Simulation summary

We ran DFT-r2SCAN on orthorhombic Dy2NiSn6(130) in Cmmm (spin-unpolarized) and found that its vacuum work function is 4.35 eV.
When Pr2CCl2 in R-3m is calculated with r2SCAN+rVV10, the density is 4.86 g/cc and the E_hull (compound itself excluded from the hull) is 98 meV per atom.
We ran r2SCAN+rVV10 on Mg3Sb2 in P-3m1 (no spin) and found that its formation enthalpy is -0.49 eV per atom. As measured, Mg3Sb2 (P-3m1) has a formation enthalpy of -68 kcal/mol.
When monoclinic ScHf4N4 in C2/m is calculated with DFT-r2SCAN, the density is 11.76 g/cc, the E_hull (compound itself excluded from the hull) is 47 meV per atom, the energy of cohesion is 7.19 eV per atom and the total density of states (TDOS) at E_F is 0.36 per eV per atom.
When orthorhombic HfZr3N(001) in Pmn21 is calculated with DFT-r2SCAN, the γ_surf is 2.07 J/m^2.
When GaCl2F in Immm is calculated with DFT-r2SCAN, the bulk modulus B is 26 GPa.
We ran DFT-r2SCAN on trigonal K4Li3Tl2Ga3F18 in P-3m1 and found that its formation enthalpy is -2.95 eV per atom.
When NiIr2Pt6 in Immm is calculated with DFT-r2SCAN, the density is 20.34 g/cc, the E_hull (compound itself excluded from the hull) is 82 meV per atom, the energy of cohesion is 5.85 eV per atom and the total density of states (TDOS) at E_F is 1.20 per eV per atom.
We ran DFT-r2SCAN on orthorhombic BaIrSi(100) in Cmce and found that its vacuum work function is 1.25 eV.
When the (010) surface of IrOsSbTeSeS in Pc is calculated with r2SCAN+rVV10, the ionisation energy is 5.25 eV.
We ran G₀W₀@r2SCAN on orthorhombic CdBe2Se3 in Fdd2 and found that its calculated G0W0 band gap is 3.85 eV.
When orthorhombic Y2BiO2 in Cmce is calculated with DFT-r2SCAN, the magnetization M is 0.00 μ_B/atom.